Relaxed structures from a DFT study of the fcc Ir(111) / 3.5 H atoms per nm² / fcc Ir(111) junction

They can include metastable forms and reference structures, such as a clean host or a free molecule. Learned potentials proposed many of the starting structures, and made any amorphous part.

The stack (H2Ir90), relaxed in r2SCAN under constraints:
92
Lattice="8.1564 0 0 -4.0782 7.0637 0 0 0 34" pbc="T T F"
Ir 0 1.57 6.5
Ir 2.719 1.57 6.5
Ir 5.438 1.57 6.5
Ir -1.359 3.924 6.5
Ir 1.359 3.924 6.5
Ir 4.078 3.924 6.5
Ir -2.719 6.279 6.5
Ir 0 6.279 6.5
Ir 2.719 6.279 6.5
Ir 1.359 0.785 8.72
Ir 4.078 0.785 8.72
Ir 6.797 0.785 8.72
Ir 0 3.139 8.72
Ir 2.719 3.139 8.72
Ir 5.438 3.139 8.72
Ir -1.359 5.494 8.72
Ir 1.359 5.494 8.72
Ir 4.078 5.494 8.72
Ir 1.35 2.359 10.914
Ir 4.086 2.359 10.914
Ir 6.796 2.354 10.922
Ir 0 4.709 10.92
Ir 2.718 4.71 10.924
Ir 5.436 4.708 10.92
Ir -1.361 7.054 10.912
Ir 1.36 7.062 10.924
Ir 4.076 7.062 10.924
Ir 2.717 1.568 13.052
Ir -0.007 1.57 13.155
Ir 5.441 1.569 13.156
Ir -1.361 3.923 13.16
Ir 1.354 3.927 13.155
Ir 4.081 3.928 13.154
Ir -2.722 6.273 13.156
Ir 0.001 6.275 13.157
Ir 2.717 6.278 13.155
H 2.716 1.567 14.816
Ir 1.28 0.735 15.426
Ir 4.155 0.737 15.427
Ir 6.796 0.79 15.386
Ir -0.004 3.142 15.387
Ir 5.439 3.142 15.387
Ir 2.72 3.23 15.418
Ir -1.36 5.489 15.386
Ir 1.351 5.488 15.385
Ir 4.083 5.489 15.386
Ir 1.32 2.339 17.604
Ir 4.113 2.339 17.605
Ir -1.362 2.359 17.629
Ir -2.714 4.712 17.624
Ir -0.011 4.712 17.624
Ir 2.717 4.751 17.617
Ir -1.361 7.052 17.628
Ir 1.359 7.06 17.644
Ir 4.074 7.061 17.643
H 2.707 3.055 18.723
Ir 2.717 1.531 19.887
Ir -0.01 1.566 19.863
Ir 5.443 1.567 19.863
Ir -1.362 3.921 19.855
Ir 1.328 3.944 19.882
Ir 4.105 3.944 19.882
Ir -2.724 6.278 19.858
Ir 0 6.277 19.857
Ir 2.717 6.285 19.864
Ir 1.356 0.785 22.095
Ir 4.076 0.784 22.095
Ir 6.795 0.784 22.099
Ir -0.002 3.137 22.093
Ir 2.716 3.139 22.1
Ir 5.434 3.137 22.093
Ir -1.362 5.493 22.093
Ir 1.357 5.492 22.097
Ir 4.075 5.492 22.097
Ir 1.356 2.353 24.294
Ir 4.075 2.353 24.294
Ir 6.794 2.353 24.294
Ir -0.003 4.708 24.294
Ir 2.715 4.708 24.294
Ir 5.434 4.708 24.294
Ir -1.363 7.062 24.294
Ir 1.356 7.062 24.294
Ir 4.075 7.062 24.294
Ir -0.003 1.568 26.514
Ir 2.715 1.568 26.514
Ir 5.434 1.568 26.514
Ir -1.363 3.923 26.514
Ir 1.356 3.923 26.514
Ir 4.075 3.923 26.514
Ir -2.722 6.277 26.514
Ir -0.003 6.277 26.514
Ir 2.715 6.277 26.514

The stack (H2Ir90), relaxed in r2SCAN under constraints:
92
Lattice="8.1564 0 0 -4.0782 7.0637 0 0 0 34" pbc="T T F"
Ir 0 1.57 6.5
Ir 2.719 1.57 6.5
Ir 5.438 1.57 6.5
Ir -1.359 3.924 6.5
Ir 1.359 3.924 6.5
Ir 4.078 3.924 6.5
Ir -2.719 6.279 6.5
Ir 0 6.279 6.5
Ir 2.719 6.279 6.5
Ir 1.359 0.785 8.72
Ir 4.078 0.785 8.72
Ir 6.797 0.785 8.72
Ir 0 3.139 8.72
Ir 2.719 3.139 8.72
Ir 5.438 3.139 8.72
Ir -1.359 5.494 8.72
Ir 1.359 5.494 8.72
Ir 4.078 5.494 8.72
Ir 2.717 0 10.92
Ir 8.156 -0.001 10.919
Ir 1.359 2.354 10.921
Ir 4.076 2.354 10.921
Ir 6.796 2.354 10.919
Ir -0.002 4.708 10.923
Ir 2.719 4.709 10.92
Ir 5.436 4.709 10.92
Ir 1.358 7.062 10.919
Ir -0.001 1.565 13.138
Ir 5.433 1.57 13.145
Ir -1.362 3.922 13.149
Ir 1.36 3.922 13.145
Ir -2.725 6.28 13.14
Ir -0.001 6.279 13.148
Ir 2.721 6.279 13.139
Ir 2.719 1.572 13.153
Ir 4.075 3.92 13.153
Ir 0.003 3.056 15.348
Ir 1.435 5.53 15.348
Ir 1.364 0.791 15.394
Ir 4.048 0.769 15.362
Ir 6.825 0.768 15.362
Ir 2.714 3.14 15.387
Ir 5.435 3.17 15.362
Ir -1.438 5.536 15.355
Ir 4.074 5.486 15.393
H 0 4.711 15.984
H 5.385 1.591 16.557
Ir 1.356 2.348 17.631
Ir 2.72 4.709 17.631
Ir 5.428 4.713 17.637
Ir -1.372 7.063 17.637
Ir 4.079 7.059 17.635
Ir -1.334 2.366 17.658
Ir 4.039 2.373 17.657
Ir -0.01 4.71 17.743
Ir 1.358 7.03 17.658
Ir -0.004 1.566 19.864
Ir 2.713 1.566 19.867
Ir 5.434 1.568 19.875
Ir -1.376 3.918 19.876
Ir 1.365 3.917 19.876
Ir 4.074 3.925 19.867
Ir -2.724 6.278 19.865
Ir -0.006 6.291 19.876
Ir 2.717 6.278 19.864
Ir 1.354 0.783 22.095
Ir 4.072 0.783 22.099
Ir 6.793 0.783 22.096
Ir -0.004 3.137 22.099
Ir 2.713 3.138 22.098
Ir 5.432 3.138 22.099
Ir -1.365 5.493 22.098
Ir 1.355 5.492 22.099
Ir 4.072 5.492 22.095
Ir 1.353 2.352 24.297
Ir 4.072 2.352 24.297
Ir 6.791 2.352 24.297
Ir -0.006 4.707 24.297
Ir 2.713 4.707 24.297
Ir 5.432 4.707 24.297
Ir -1.365 7.061 24.297
Ir 1.353 7.061 24.297
Ir 4.072 7.061 24.297
Ir -0.006 1.567 26.517
Ir 2.713 1.567 26.517
Ir 5.432 1.567 26.517
Ir -1.365 3.922 26.517
Ir 1.353 3.922 26.517
Ir 4.072 3.922 26.517
Ir -2.725 6.277 26.517
Ir -0.006 6.277 26.517
Ir 2.713 6.277 26.517

The stack (H2Ir90), relaxed in r2SCAN under constraints:
92
Lattice="8.1564 0 0 -4.0782 7.0637 0 0 0 34" pbc="T T F"
Ir 0 1.57 6.5
Ir 2.719 1.57 6.5
Ir 5.438 1.57 6.5
Ir -1.359 3.924 6.5
Ir 1.359 3.924 6.5
Ir 4.078 3.924 6.5
Ir -2.719 6.279 6.5
Ir 0 6.279 6.5
Ir 2.719 6.279 6.5
Ir 1.359 0.785 8.72
Ir 4.078 0.785 8.72
Ir 6.797 0.785 8.72
Ir 0 3.139 8.72
Ir 2.719 3.139 8.72
Ir 5.438 3.139 8.72
Ir -1.359 5.494 8.72
Ir 1.359 5.494 8.72
Ir 4.078 5.494 8.72
Ir 5.435 -0.001 10.913
Ir 1.356 2.353 10.909
Ir 4.077 2.353 10.908
Ir 6.795 2.353 10.911
Ir -0.003 4.709 10.902
Ir 2.717 4.708 10.909
Ir 5.436 4.708 10.902
Ir -1.362 7.061 10.903
Ir 4.077 7.063 10.913
Ir 2.72 1.533 13.13
Ir 1.328 3.942 13.131
Ir 4.11 3.942 13.131
Ir -0.005 1.566 13.157
Ir 5.443 1.566 13.157
Ir -1.359 3.923 13.151
Ir -2.718 6.28 13.161
Ir 0.001 6.28 13.161
Ir 2.719 6.286 13.159
H 2.713 3.135 14.274
Ir 0.006 0 15.41
Ir 2.72 -0.001 15.41
Ir 5.433 0 15.41
Ir 1.336 2.333 15.433
Ir 4.103 2.334 15.432
Ir 6.797 2.316 15.382
Ir 0.027 4.733 15.388
Ir 2.72 4.744 15.439
Ir 5.411 4.732 15.388
H -1.355 3.926 16.481
Ir 1.36 0.783 17.632
Ir 4.079 0.783 17.633
Ir 6.798 0.778 17.637
Ir 2.72 3.142 17.641
Ir 1.365 5.497 17.639
Ir 4.075 5.497 17.639
Ir 0.031 3.124 17.66
Ir 5.408 3.123 17.66
Ir -1.358 5.529 17.664
Ir -0.001 1.568 19.865
Ir 2.719 1.568 19.865
Ir 5.44 1.568 19.865
Ir -1.359 3.924 19.871
Ir 1.359 3.926 19.865
Ir 4.08 3.926 19.866
Ir -2.72 6.279 19.864
Ir 0.003 6.279 19.864
Ir 2.72 6.28 19.866
Ir 0.003 0.001 22.092
Ir 2.721 0.002 22.095
Ir 5.439 0 22.092
Ir -1.358 2.354 22.093
Ir 1.362 2.355 22.092
Ir 4.079 2.355 22.092
Ir -2.718 4.71 22.095
Ir 0.003 4.71 22.095
Ir 2.72 4.709 22.091
Ir 1.361 0.785 24.293
Ir 4.08 0.785 24.293
Ir 6.799 0.785 24.293
Ir 0.002 3.14 24.293
Ir 2.721 3.14 24.293
Ir 5.439 3.14 24.293
Ir -1.358 5.494 24.293
Ir 1.361 5.494 24.293
Ir 4.08 5.494 24.293
Ir 0.002 1.57 26.513
Ir 2.721 1.57 26.513
Ir 5.439 1.57 26.513
Ir -1.358 3.925 26.513
Ir 1.361 3.925 26.513
Ir 4.08 3.925 26.513
Ir -2.717 6.279 26.513
Ir 0.002 6.279 26.513
Ir 2.721 6.279 26.513

The stack (H2Ir88), relaxed in r2SCAN under constraints:
90
Lattice="8.1564 0 0 -4.0782 7.0637 0 0 0 34" pbc="T T F"
Ir 0 1.57 6.5
Ir 2.719 1.57 6.5
Ir 5.438 1.57 6.5
Ir -1.359 3.924 6.5
Ir 1.359 3.924 6.5
Ir 4.078 3.924 6.5
Ir -2.719 6.279 6.5
Ir 0 6.279 6.5
Ir 2.719 6.279 6.5
Ir 1.359 0.785 8.72
Ir 4.078 0.785 8.72
Ir 6.797 0.785 8.72
Ir 0 3.139 8.72
Ir 2.719 3.139 8.72
Ir 5.438 3.139 8.72
Ir -1.359 5.494 8.72
Ir 1.359 5.494 8.72
Ir 4.078 5.494 8.72
Ir 1.363 2.353 10.947
Ir 4.08 2.351 10.909
Ir 6.795 2.355 10.914
Ir -0.006 4.711 10.908
Ir 2.719 4.704 10.947
Ir 5.436 4.709 10.914
Ir -1.362 7.063 10.914
Ir 1.358 7.062 10.914
Ir 4.075 7.062 10.91
Ir -0.004 1.569 13.136
Ir 2.723 1.565 13.147
Ir -1.361 3.92 13.144
Ir 1.343 3.929 13.149
Ir 4.082 3.918 13.147
Ir -2.722 6.277 13.148
Ir 0 6.277 13.144
Ir 2.716 6.277 13.135
Ir 5.441 1.564 13.15
Ir 6.782 0.792 15.34
Ir 1.347 0.804 15.365
Ir 4.099 0.783 15.376
Ir -0.019 3.135 15.379
Ir 2.709 3.141 15.359
Ir 5.447 3.12 15.377
Ir -1.351 5.488 15.379
Ir 1.351 5.507 15.377
Ir 4.052 5.489 15.365
H 6.758 0.803 17.11
Ir 1.306 2.364 17.548
Ir 4.031 2.374 17.546
Ir 2.68 4.744 17.548
Ir -2.699 4.678 17.561
Ir -0.01 4.71 17.554
Ir -4.053 7.046 17.561
Ir -1.326 7.056 17.562
H 5.45 1.555 17.997
Ir -0.038 1.575 19.732
Ir 2.713 1.552 19.742
Ir -1.373 3.914 19.733
Ir 1.332 3.935 19.729
Ir 4.087 3.932 19.743
Ir -2.728 6.279 19.748
Ir 0.001 6.289 19.732
Ir 2.691 6.301 19.734
Ir 5.438 1.566 19.774
Ir 1.34 0.79 21.973
Ir 4.06 0.788 21.982
Ir 6.776 0.792 21.963
Ir -0.015 3.143 21.969
Ir 2.702 3.144 21.968
Ir 5.422 3.145 21.982
Ir -1.364 5.492 21.973
Ir 1.344 5.498 21.969
Ir 4.06 5.502 21.972
Ir 2.703 0.003 24.168
Ir 5.421 0.003 24.168
Ir 8.14 0.003 24.168
Ir 1.343 2.357 24.168
Ir 4.062 2.357 24.168
Ir 6.781 2.357 24.168
Ir -0.016 4.712 24.168
Ir 2.703 4.712 24.168
Ir 5.421 4.712 24.168
Ir -0.016 1.572 26.388
Ir 2.703 1.572 26.388
Ir 5.421 1.572 26.388
Ir -1.376 3.927 26.388
Ir 1.343 3.927 26.388
Ir 4.062 3.927 26.388
Ir -2.735 6.282 26.388
Ir -0.016 6.282 26.388
Ir 2.703 6.282 26.388

One of the parted halves (H2Ir53), relaxed in r2SCAN with the first 18 atoms held:
55
Lattice="8.1564 0 0 -4.0782 7.0637 0 0 0 34" pbc="T T F"
Ir 1.358 2.354 24.218
Ir 4.077 2.354 24.218
Ir 6.796 2.354 24.218
Ir -0.002 4.708 24.218
Ir 2.717 4.708 24.218
Ir 5.436 4.708 24.218
Ir -1.361 7.063 24.218
Ir 1.358 7.063 24.218
Ir 4.077 7.063 24.218
Ir -0.002 1.569 26.438
Ir 2.717 1.569 26.438
Ir 5.436 1.569 26.438
Ir -1.361 3.924 26.438
Ir 1.358 3.924 26.438
Ir 4.077 3.924 26.438
Ir -2.72 6.278 26.438
Ir -0.002 6.278 26.438
Ir 2.717 6.278 26.438
H -2.631 6.334 14.536
H 2.622 6.345 14.528
Ir 1.39 0.831 15.404
Ir 4.073 0.802 15.386
Ir 6.762 0.83 15.404
Ir -0.006 3.127 15.427
Ir 2.703 3.107 15.443
Ir 5.446 3.103 15.443
Ir -1.323 5.488 15.407
Ir 1.324 5.486 15.408
Ir 5.408 4.729 17.549
Ir -1.349 2.358 17.604
Ir 1.342 2.358 17.602
Ir 4.076 2.374 17.575
Ir -0.003 4.695 17.598
Ir 2.744 4.73 17.551
Ir 4.076 7.031 17.554
Ir -1.381 7.051 17.573
Ir 1.375 7.052 17.572
Ir -0.003 1.574 19.784
Ir 2.712 1.574 19.785
Ir 5.438 1.573 19.786
Ir -1.368 3.932 19.8
Ir 1.366 3.934 19.8
Ir 4.076 3.925 19.779
Ir -2.719 6.284 19.784
Ir -0.004 6.275 19.781
Ir 2.716 6.284 19.783
Ir 1.358 0.783 22.025
Ir 4.076 0.784 22.016
Ir 6.796 0.783 22.024
Ir -0.002 3.139 21.986
Ir 2.722 3.14 22.022
Ir 5.433 3.14 22.022
Ir -1.363 5.498 22.021
Ir 1.361 5.5 22.021
Ir 4.076 5.495 22.015

One of the parted halves (Ir45), relaxed in r2SCAN with the first 18 atoms held:
45
Lattice="8.1564 0 0 -4.0782 7.0637 0 0 0 34" pbc="T T F"
Ir 0 1.57 6.5
Ir 2.719 1.57 6.5
Ir 5.438 1.57 6.5
Ir -1.359 3.924 6.5
Ir 1.359 3.924 6.5
Ir 4.078 3.924 6.5
Ir -2.719 6.279 6.5
Ir 0 6.279 6.5
Ir 2.719 6.279 6.5
Ir 1.359 0.785 8.72
Ir 4.078 0.785 8.72
Ir 6.797 0.785 8.72
Ir 0 3.139 8.72
Ir 2.719 3.139 8.72
Ir 5.438 3.139 8.72
Ir -1.359 5.494 8.72
Ir 1.359 5.494 8.72
Ir 4.078 5.494 8.72
Ir 1.356 2.351 10.928
Ir 4.075 2.351 10.928
Ir 6.793 2.351 10.928
Ir -0.003 4.705 10.928
Ir 2.715 4.705 10.928
Ir 5.434 4.706 10.928
Ir -1.363 7.06 10.928
Ir 1.356 7.06 10.928
Ir 4.075 7.06 10.928
Ir -0.006 1.563 13.145
Ir 2.713 1.563 13.146
Ir 5.432 1.563 13.146
Ir -1.366 3.918 13.145
Ir 1.353 3.917 13.146
Ir 4.072 3.918 13.145
Ir -2.725 6.272 13.146
Ir -0.006 6.272 13.146
Ir 2.713 6.272 13.145
Ir 1.35 0.775 15.317
Ir 4.068 0.775 15.317
Ir 6.786 0.774 15.316
Ir -0.011 3.13 15.316
Ir 2.708 3.13 15.317
Ir 5.428 3.129 15.316
Ir -1.37 5.483 15.317
Ir 1.35 5.483 15.317
Ir 4.068 5.485 15.317

One of the parted halves (H2Ir44), relaxed in r2SCAN with the first 18 atoms held:
46
Lattice="8.1564 0 0 -4.0782 7.0637 0 0 0 34" pbc="T T F"
Ir 1.358 2.354 24.218
Ir 4.077 2.354 24.218
Ir 6.796 2.354 24.218
Ir -0.002 4.708 24.218
Ir 2.717 4.708 24.218
Ir 5.436 4.708 24.218
Ir -1.361 7.063 24.218
Ir 1.358 7.063 24.218
Ir 4.077 7.063 24.218
Ir -0.002 1.569 26.438
Ir 2.717 1.569 26.438
Ir 5.436 1.569 26.438
Ir -1.361 3.924 26.438
Ir 1.358 3.924 26.438
Ir 4.077 3.924 26.438
Ir -2.72 6.278 26.438
Ir -0.002 6.278 26.438
Ir 2.717 6.278 26.438
H 1.469 0.849 16.736
H 6.694 0.848 16.738
Ir 1.396 2.397 17.624
Ir 4.08 2.367 17.607
Ir 6.767 2.398 17.624
Ir 0.001 4.691 17.644
Ir -1.32 7.055 17.626
Ir 1.329 7.053 17.627
Ir 2.709 4.675 17.66
Ir 5.452 4.671 17.66
Ir 0.001 1.531 19.775
Ir 2.701 1.552 19.79
Ir 5.455 1.553 19.79
Ir -1.345 3.925 19.823
Ir 1.346 3.925 19.82
Ir 4.079 3.939 19.792
Ir -2.748 6.296 19.768
Ir 0 6.26 19.817
Ir 2.751 6.297 19.767
Ir 1.361 0.787 22.008
Ir 4.077 0.78 22.009
Ir 6.795 0.786 22.007
Ir -0.001 3.146 22.015
Ir 2.714 3.139 22.012
Ir 5.44 3.139 22.012
Ir -1.363 5.497 22.028
Ir 1.363 5.497 22.029
Ir 4.077 5.492 22.005

One of the parted halves (H2Ir44), relaxed in r2SCAN with the first 18 atoms held:
46
Lattice="8.1564 0 0 -4.0782 7.0637 0 0 0 34" pbc="T T F"
Ir 0 1.57 6.5
Ir 2.719 1.57 6.5
Ir 5.438 1.57 6.5
Ir -1.359 3.924 6.5
Ir 1.359 3.924 6.5
Ir 4.078 3.924 6.5
Ir -2.719 6.279 6.5
Ir 0 6.279 6.5
Ir 2.719 6.279 6.5
Ir 1.359 0.785 8.72
Ir 4.078 0.785 8.72
Ir 6.797 0.785 8.72
Ir 0 3.139 8.72
Ir 2.719 3.139 8.72
Ir 5.438 3.139 8.72
Ir -1.359 5.494 8.72
Ir 1.359 5.494 8.72
Ir 4.078 5.494 8.72
Ir 5.431 0.003 10.923
Ir 8.155 0.001 10.931
Ir 1.363 2.352 10.929
Ir 4.076 2.359 10.909
Ir 6.794 2.352 10.926
Ir -2.718 4.709 10.933
Ir 0.001 4.712 10.926
Ir 2.714 4.708 10.931
Ir -1.365 7.062 10.909
Ir 0.004 1.546 13.148
Ir 2.733 1.56 13.121
Ir 5.428 1.557 13.115
Ir -1.375 3.931 13.147
Ir 1.382 3.93 13.148
Ir 0.004 6.291 13.118
Ir 4.076 3.958 13.171
Ir -2.753 6.26 13.171
Ir 2.75 6.259 13.163
Ir 1.382 0.807 15.312
Ir 4.09 0.776 15.294
Ir 6.772 0.832 15.315
Ir -0.014 3.145 15.331
Ir 2.704 3.1 15.312
Ir 5.461 3.107 15.278
Ir -1.328 5.485 15.278
Ir 1.302 5.484 15.315
H -0.005 0.122 16.202
H 2.61 4.648 16.2

One of the parted halves (H2Ir53), relaxed in r2SCAN with the first 18 atoms held:
55
Lattice="8.1564 0 0 -4.0782 7.0637 0 0 0 34" pbc="T T F"
Ir 1.358 2.354 24.218
Ir 4.077 2.354 24.218
Ir 6.796 2.354 24.218
Ir -0.002 4.708 24.218
Ir 2.717 4.708 24.218
Ir 5.436 4.708 24.218
Ir -1.361 7.063 24.218
Ir 1.358 7.063 24.218
Ir 4.077 7.063 24.218
Ir -0.002 1.569 26.438
Ir 2.717 1.569 26.438
Ir 5.436 1.569 26.438
Ir -1.361 3.924 26.438
Ir 1.358 3.924 26.438
Ir 4.077 3.924 26.438
Ir -2.72 6.278 26.438
Ir -0.002 6.278 26.438
Ir 2.717 6.278 26.438
H -2.623 6.338 14.532
H 2.626 6.343 14.526
Ir 1.396 0.831 15.403
Ir 4.078 0.803 15.386
Ir 6.767 0.831 15.404
Ir -0.001 3.128 15.427
Ir 2.708 3.108 15.443
Ir 5.451 3.104 15.442
Ir -1.317 5.489 15.406
Ir 1.329 5.487 15.407
Ir 5.413 4.73 17.548
Ir -1.345 2.358 17.603
Ir 1.347 2.359 17.602
Ir 4.081 2.375 17.574
Ir 0.002 4.696 17.598
Ir 2.749 4.731 17.551
Ir 4.081 7.031 17.553
Ir -1.376 7.051 17.573
Ir 1.38 7.052 17.572
Ir 0 1.574 19.783
Ir 2.715 1.574 19.785
Ir 5.441 1.574 19.786
Ir -1.364 3.932 19.8
Ir 1.369 3.934 19.799
Ir 4.079 3.925 19.779
Ir -2.715 6.285 19.784
Ir 0 6.275 19.781
Ir 2.719 6.284 19.783
Ir 1.36 0.783 22.025
Ir 4.078 0.784 22.016
Ir 6.798 0.784 22.024
Ir 0 3.139 21.986
Ir 2.723 3.14 22.022
Ir 5.435 3.14 22.022
Ir -1.361 5.498 22.021
Ir 1.362 5.5 22.021
Ir 4.078 5.496 22.015

One of the parted halves (H2Ir35), relaxed in r2SCAN with the first 18 atoms held:
37
Lattice="8.1564 0 0 -4.0782 7.0637 0 0 0 34" pbc="T T F"
Ir 0 1.57 6.5
Ir 2.719 1.57 6.5
Ir 5.438 1.57 6.5
Ir -1.359 3.924 6.5
Ir 1.359 3.924 6.5
Ir 4.078 3.924 6.5
Ir -2.719 6.279 6.5
Ir 0 6.279 6.5
Ir 2.719 6.279 6.5
Ir 1.359 0.785 8.72
Ir 4.078 0.785 8.72
Ir 6.797 0.785 8.72
Ir 0 3.139 8.72
Ir 2.719 3.139 8.72
Ir 5.438 3.139 8.72
Ir -1.359 5.494 8.72
Ir 1.359 5.494 8.72
Ir 4.078 5.494 8.72
Ir 5.436 0.014 10.876
Ir 1.357 2.329 10.907
Ir 4.083 2.344 10.878
Ir 6.788 2.344 10.878
Ir -2.72 4.723 10.918
Ir -0.023 4.713 10.905
Ir 2.74 4.715 10.904
Ir -4.053 7.047 10.933
Ir -1.387 7.047 10.931
Ir 5.437 1.547 13.07
Ir -0.034 1.604 13.086
Ir 2.75 1.603 13.087
Ir -1.317 3.913 13.089
Ir 1.357 3.941 13.098
Ir 4.034 3.912 13.09
Ir 0.055 6.275 13.051
Ir 2.664 6.273 13.053
H 1.358 0.87 13.926
H 5.435 4.541 13.986

One of the parted halves (Ir54), relaxed in r2SCAN with the first 18 atoms held:
54
Lattice="8.1564 0 0 -4.0782 7.0637 0 0 0 34" pbc="T T F"
Ir 1.358 2.354 24.218
Ir 4.077 2.354 24.218
Ir 6.796 2.354 24.218
Ir -0.002 4.708 24.218
Ir 2.717 4.708 24.218
Ir 5.436 4.708 24.218
Ir -1.361 7.063 24.218
Ir 1.358 7.063 24.218
Ir 4.077 7.063 24.218
Ir -0.002 1.569 26.438
Ir 2.717 1.569 26.438
Ir 5.436 1.569 26.438
Ir -1.361 3.924 26.438
Ir 1.358 3.924 26.438
Ir 4.077 3.924 26.438
Ir -2.72 6.278 26.438
Ir -0.002 6.278 26.438
Ir 2.717 6.278 26.438
Ir 1.369 0.788 15.405
Ir 4.087 0.787 15.406
Ir 6.806 0.788 15.405
Ir 0.009 3.142 15.406
Ir 2.728 3.143 15.404
Ir 5.447 3.143 15.405
Ir -1.351 5.498 15.406
Ir 1.369 5.497 15.404
Ir 4.088 5.497 15.406
Ir 0.009 0.003 17.575
Ir 2.727 0.003 17.575
Ir 5.447 0.003 17.575
Ir -1.351 2.357 17.575
Ir 1.368 2.358 17.575
Ir 4.087 2.358 17.575
Ir -2.71 4.712 17.575
Ir 0.009 4.712 17.575
Ir 2.728 4.712 17.574
Ir 0.007 1.572 19.784
Ir 2.726 1.572 19.784
Ir 5.445 1.572 19.784
Ir -1.352 3.926 19.784
Ir 1.367 3.926 19.784
Ir 4.086 3.926 19.784
Ir -2.711 6.281 19.784
Ir 0.007 6.281 19.784
Ir 2.726 6.281 19.784
Ir 1.362 0.785 22.017
Ir 4.081 0.785 22.018
Ir 6.799 0.785 22.017
Ir 0.002 3.139 22.017
Ir 2.721 3.14 22.017
Ir 5.44 3.139 22.017
Ir -1.357 5.494 22.017
Ir 1.362 5.494 22.017
Ir 4.081 5.494 22.018

One of the parted halves (H2Ir44), relaxed in r2SCAN with the first 18 atoms held:
46
Lattice="8.1564 0 0 -4.0782 7.0637 0 0 0 34" pbc="T T F"
Ir 0 1.57 6.5
Ir 2.719 1.57 6.5
Ir 5.438 1.57 6.5
Ir -1.359 3.924 6.5
Ir 1.359 3.924 6.5
Ir 4.078 3.924 6.5
Ir -2.719 6.279 6.5
Ir 0 6.279 6.5
Ir 2.719 6.279 6.5
Ir 1.359 0.785 8.72
Ir 4.078 0.785 8.72
Ir 6.797 0.785 8.72
Ir 0 3.139 8.72
Ir 2.719 3.139 8.72
Ir 5.438 3.139 8.72
Ir -1.359 5.494 8.72
Ir 1.359 5.494 8.72
Ir 4.078 5.494 8.72
Ir 0 0.001 10.933
Ir 4.078 2.347 10.923
Ir 1.362 2.354 10.926
Ir 6.793 2.353 10.926
Ir 0 4.713 10.929
Ir 2.716 4.706 10.931
Ir 5.438 4.707 10.931
Ir -1.364 7.06 10.909
Ir 1.362 7.059 10.909
Ir -0.002 1.552 13.147
Ir 2.731 1.567 13.118
Ir 5.422 1.567 13.115
Ir -1.378 3.939 13.148
Ir 1.376 3.94 13.148
Ir -0.001 6.296 13.121
Ir 4.076 3.961 13.163
Ir -2.752 6.258 13.171
Ir 2.747 6.26 13.171
Ir 1.368 0.815 15.278
Ir 4.077 0.799 15.294
Ir 6.781 0.82 15.278
Ir -0.002 3.124 15.331
Ir 2.681 3.094 15.315
Ir 5.467 3.094 15.315
Ir -1.33 5.501 15.312
Ir 1.318 5.5 15.312
H -2.615 4.642 16.204
H 2.614 4.645 16.197

One of the parted halves (Ir45), relaxed in r2SCAN with the first 18 atoms held:
45
Lattice="8.1564 0 0 -4.0782 7.0637 0 0 0 34" pbc="T T F"
Ir 1.358 2.354 24.218
Ir 4.077 2.354 24.218
Ir 6.796 2.354 24.218
Ir -0.002 4.708 24.218
Ir 2.717 4.708 24.218
Ir 5.436 4.708 24.218
Ir -1.361 7.063 24.218
Ir 1.358 7.063 24.218
Ir 4.077 7.063 24.218
Ir -0.002 1.569 26.438
Ir 2.717 1.569 26.438
Ir 5.436 1.569 26.438
Ir -1.361 3.924 26.438
Ir 1.358 3.924 26.438
Ir 4.077 3.924 26.438
Ir -2.72 6.278 26.438
Ir -0.002 6.278 26.438
Ir 2.717 6.278 26.438
Ir 0.013 0.007 17.622
Ir 2.731 0.007 17.622
Ir 5.45 0.006 17.622
Ir -1.348 2.362 17.622
Ir 1.372 2.361 17.623
Ir 4.09 2.362 17.623
Ir -2.707 4.716 17.622
Ir 0.012 4.717 17.623
Ir 2.731 4.717 17.622
Ir 0.007 1.574 19.794
Ir 2.726 1.575 19.793
Ir 5.445 1.574 19.793
Ir -1.352 3.929 19.794
Ir 1.367 3.929 19.793
Ir 4.086 3.929 19.794
Ir -2.712 6.283 19.793
Ir 0.007 6.283 19.793
Ir 2.726 6.284 19.794
Ir 1.362 0.787 22.01
Ir 4.08 0.787 22.011
Ir 6.801 0.788 22.01
Ir 0.004 3.142 22.01
Ir 2.723 3.142 22.011
Ir 5.441 3.142 22.01
Ir -1.356 5.497 22.01
Ir 1.362 5.496 22.01
Ir 4.081 5.496 22.011
